Compound, System, Functional, Remark, Result
"SiO2(101) (α-cristobalite, single SiOH: 4.9 nm⁻²)", "Cl atom (in Cl4Ta; bonded to Ta; accepting an H bond from O; one of 3 alike) of the adsorbed product of the step O-H* + TaCl5 → O-TaCl4* + HCl, adsorbed at an areal density of 0.61/nm²", PBEsol ΔSCF on r²SCAN+rVV10 geometries, not checked against measurements; the product may have lower forms, Cl 2p3/2 XPS chemical shift from gas-phase TaCl5 (reference averaged over its chemically distinct Cl atoms bonded to Ta) -1.21 eV
bare CoSi2(111) slab whose topmost trilayer is Si–Co–Si, "Cl atom (bonded to S; one of 2 alike) of intact adsorbed SOCl2, adsorbed at an areal density of 0.91/nm²", r²SCAN ΔSCF on r²SCAN+rVV10 geometries, "not checked against measurements; at best metastable, as a reacted form is lower", "ΔBE(Cl 2p3/2) vs. Cl bonded to S in SOCl2(g) (adsorbate-free surface work function Φ added) -3.31 eV; initial-state Cl 2p3/2 chemical shift referenced to S-bonded Cl in the free SOCl2 molecule, after adding the surface's pre-adsorption work function -0.32 eV; Cl 2p3/2 BE shift due to final-state effects, referenced to Cl bound to S in SOCl2 vapor (WF of the adsorbate-free surface added to the BE) -2.99 eV"
clean monoclinic ZrO2(-111) surface, "Cl atom (bonded to 2 Zr of the surface) of reacted SiMe3Cl (split into C3H9Si (on O) and Cl (on Zr)), adsorbed at an areal density of 0.75/nm²", HSE06 ΔSCF on r²SCAN+rVV10 geometries, not checked against measurements; other products may be lower, shift in chlorine 2p3/2 binding energy from that of chlorine bonded to silicon in trimethylchlorosilane (TMCS) vapor -2.15 eV
Ru(0001)-(2×2) with 0.25 ML of O in hcp sites, "Cl atom (bonded to Hf, and to Ru of the surface; one of 2 alike) of intact adsorbed HfCl4, adsorbed at an areal density of 0.99/nm²", r²SCAN ΔSCF on r²SCAN+rVV10 geometries, not checked against measurements, "ΔBE(Cl 2p3/2) vs. Cl bonded to Hf in HfCl4(g) (adsorbate-free surface work function Φ added) -2.33 eV; initial-state Cl 2p3/2 chemical shift referenced to Hf-bonded Cl in the free HfCl4 molecule, after adding the surface's pre-adsorption work function 0.19 eV; Cl 2p3/2 BE shift due to final-state effects, referenced to Cl bound to Hf in HfCl4 vapor (WF of the adsorbate-free surface added to the BE) -2.52 eV"
clean (111) surface of rhodium, "Cl atom (in Cl5W; bonded to W, and to Rh of the surface; one of 3 alike) of reacted WCl6 (split into Cl5W (on Rh) and Cl (on Rh)), adsorbed at an areal density of 1.01/nm²", RPBE ΔSCF on r²SCAN+rVV10 geometries, not checked against measurements; other products may be lower, ΔBE(Cl 2p3/2) vs. Cl bonded to W in WCl6(g) (adsorbate-free surface work function Φ added) -2.01 eV
clean (0001) surface of cobalt, "Cl atom (in Cl2MoO; bonded to Mo, and to Co of the surface) of reacted MoOCl4 (split into Cl2MoO (on Co) and 2 × Cl (on Co)), adsorbed at an areal density of 1.19/nm²", RPBE ΔSCF on r²SCAN+rVV10 geometries, not checked against measurements; other products may be lower, ΔBE(Cl 2p3/2) vs. Cl bonded to Mo in MoOCl4(g) (adsorbate-free surface work function Φ added) -2.18 eV
bare W(110), "Cl atom (in Cl4Mo; bonded to Mo, and to W of the surface; one of 2 alike) of the adsorbed product of the step MoCl5 → MoCl4* + Cl*, coverage 0.88 per nm²", RPBE ΔSCF on r²SCAN+rVV10 geometries, not checked against measurements; the product may have lower forms, ΔBE(Cl 2p3/2) vs. Cl bonded to H in HCl(g) (adsorbate-free surface work function Φ added) -3.76 eV
"bare Si(100), with buckled dimers (p(2×2))", "Cl atom (bonded to Ta; Cl-Ta 2.25 Å; one of 2 alike) of intact adsorbed TaCl5, coverage 0.85 per nm²", HSE06 ΔSCF on r²SCAN+rVV10 geometries, "not checked against measurements; partly dissociated, with a bond stretched by over 18%; at best metastable, as a reacted form is lower; less sure, as electrons probably drifted into a level that the hole pulls down", ΔEb(Cl 2p3/2) relative to the Ta-bound Cl site in an isolated TaCl5 molecule (2.27 Å from its non-H neighbor) -1.47 eV
clean (110) surface of molybdenum, "Cl atom (bonded to 3 Mo of the surface; one of 4 alike) of reacted Si2Cl6 (split into 2 × ClSi (on Mo) and 4 × Cl (on Mo)), adsorbed at an areal density of 0.89/nm²", PBEsol ΔSCF on r²SCAN+rVV10 geometries, not checked against measurements; other products may be lower, ΔBE(Cl 2p3/2) vs. Cl bonded to Si in Si2Cl6(g) (adsorbate-free surface work function Φ added) -2.34 eV
"p(2×2)-O/Ir(111) (0.25 ML, fcc hollow)", "Cl atom (in ClSi; bonded to Si) of reacted SiH3Cl (split into ClSi (on Ir and O), 2 × H (on Ir) and OH (with O from the slab, with no bond to the surface)), adsorbed at an areal density of 0.98/nm²", PBEsol ΔSCF on r²SCAN+rVV10 geometries, not checked against measurements; other products may be lower, ΔBE(Cl 2p3/2) vs. Cl bonded to Si in SiH3Cl(g) (adsorbate-free surface work function Φ added) -1.79 eV
"H/Si0.5Ge0.5(100)-(2×1) with two H per dimer, one on each atom", "Cl atom (bonded to Al; one of 3 alike) of intact adsorbed AlCl3, adsorbed at an areal density of 0.82/nm²", PBEsol ΔSCF on r²SCAN+rVV10 geometries, not checked against measurements; one random arrangement of the alloy, ΔBE(Cl 2p3/2) vs. Cl bonded to Al in AlCl3(g) -2.63 eV
clean α-Al2O3(0001), "Cl atom (in Cl3Sn; bonded to Sn, and to Al of the surface; one of 3 alike) of reacted SnCl4 (split into Cl3Sn (on Al and O) and Cl (on Al)), adsorbed at an areal density of 0.73/nm²", HSE06 ΔSCF on r²SCAN+rVV10 geometries, "not checked against measurements; other products may be lower; less sure, as electrons probably drifted into a level that the hole pulls down", ΔBE(Cl 2p3/2) vs. Cl bonded to Sn in SnCl4(g) -0.48 eV